Calculated properties

We ran r²SCAN+rVV10 on the reaction HfCp(NMe2)3 → Hf(C5H5)(NMe2)2* + NMe2* (HfCp(NMe2)3 = (cyclopentadienyl)tris(dimethylamido)hafnium) at a full inhibitor layer of 3-hexyne (bound by hexyne → C6H9* + ½ H2; 2.7 per nm²), less one molecule per cell, on Cu (111), bare (surface cell area 1.48 nm²) (remark: not checked against measurements; the inhibitors move aside, over an unknown barrier) and found that its E(adsorbed products) − E(separated reactants) is 0.46 eV.
When the reaction MoF2* → MoF* + F* on Mo(110) precovered with 6.2 I per nm² (1.12 nm² cell) is calculated with RPBE//rev-vdW-DF2 (remark: this method puts whole depositions too far uphill), the ΔrE for separately adsorbed species is -0.12 eV.
We ran optB88-vdW//rev-vdW-DF2 on *CHNC(CH3)NC + *O → *CNC(CH3)NC + *OH on Ru(0001) (remark: not checked against measurements) and found that its ΔrE for separately adsorbed species is 0.48 eV.
When the reaction Si-O + CH3OH → Si-OCH3 + H-O of one molecule with one Si-O bond in SiO2 in the amorphous state (search over bonds of this kind, lowest result) is calculated with r²SCAN+rVV10 (remark: this method missed its lab check on reaction energies; a learned potential made the glass), the net reaction energy E_rxn (reference: molecule in vacuum and empty glass matrix, negative values favorable) is -1.03 eV.
When the reaction HfCp2Me2 → Hf(C5H5)2Me* + Me* (with further changes of bonds; HfCp2Me2 = bis(cyclopentadienyl)dimethylhafnium) on bare C54-TiSi2(001) (1.57 nm² cell) is calculated with RPBE//r²SCAN+rVV10 (remark: not checked against measurements; other bonds change too; the slab has a lower form), the E(adsorbed products) − E(separated reactants) is 0.73 eV.
We ran ωB97M-V//r²SCAN+rVV10 with a CCSD(T) cluster correction on the etch step (*N)2(*NH)Si(NH2) + HF(g) + HF(g) → (*N)2(*NH)SiF + HF(g) + NH3(g) (HF replacing NH2, with a second HF as the proton's relay) on beta-Si3N4 (0001) surface bearing 6.0 NH2 and 6.0 NH per nm² (1.50 nm² supercell) (remark: not checked against measurements) and found that its energy of reaction between the separated reactants and the separated products is -0.99 eV, its ΔE from separated reactants to adsorbed products, prior to desorption is -1.71 eV and its total desorption energy of both gaseous products is 0.73 eV.
When acac(ads) + CH3CH2OH(ads) → Hacac(ads) + CH3CH2O(ads) on Co(0001) (Hacac: acetylacetone (enol), acac: acetylacetonate) is calculated with optB88-vdW//rev-vdW-DF2 (remark: not checked against measurements), the ΔrE for separately adsorbed species is -0.14 eV.
When the reaction Al-N + HF → Al-F + H-N of one molecule with one Al-N bond in AlN in the amorphous state (at one 1.86 Å bond picked for a low product, with the attacked Al bonded to 4 N, and the leaving N to 4 Al at angles of 94°, 101° and 139° to the bond) is calculated with r²SCAN on r²SCAN+rVV10 geometries (remark: the same calculation in r2SCAN+rVV10 missed its lab check on reaction energies; a learned potential made the glass; other bonds change too; the search is unsure in glasses with a metal; the molecule falls apart with no barrier; the attacked bond doesn't fully break), the net reaction energy E_rxn (reference: molecule in vacuum and empty glass matrix, negative values favorable) is -2.58 eV.
We ran rev-vdW-DF2 on the reaction Ta(N(CH3)2)2(NH2)* + H* → Ta(N(CH3)2)(NH2)* + HN(CH3)2* on N-terminated ε-TaN(10-11) (remark: this method puts whole depositions too far uphill) and found that its ΔrE for separately adsorbed species is 0.53 eV.
We ran optB88-vdW//r²SCAN+rVV10 on the reaction [C4H10O3P]* + MoCl5 → Cl* + [C4H10O3P]MoCl4* at a full inhibitor layer of butylphosphonic acid (bound by BuPO3H2 → PC4H10O3* + ½ H2; 5.4 per nm²), less one molecule per cell, on W (110), bare (surface cell area 1.48 nm²) (remark: not checked against measurements; the reference layer relaxed to a lower form) and found that its E(adsorbed products) − E(separated reactants) is -2.66 eV.
When the etch step (*Si)2GeF2 + H(g) → (*Si)GeHF2 + *Si• (H• breaking the Ge-Si back bond, from the Ge side; once the site has reacted with 1 F2) on 2×1-reconstructed Si0.5Ge0.5(100) surface, one F per dimer atom (Ge site, starting bonds (Å): F 1.72, F 1.77, Si 2.39, Si 2.40, cell 1.22 nm²) is calculated with rev-vdW-DF2//r²SCAN+rVV10 (remark: not checked against measurements; one random arrangement of the alloy), the energy of reaction, separated reactants to product is -1.29 eV.
When the reaction CHOH* → COH* + H* on Ir(211) is calculated with optB88-vdW//rev-vdW-DF2 (remark: not checked against measurements), the ΔrE for separately adsorbed species is -0.49 eV.